DFT results

crystal & space group & method & refractive index at 589 nm including excitonic effects \\
\hline
rhombohedral BiAlO3 & No. 161 & HSE06+BSE & 2.582 \\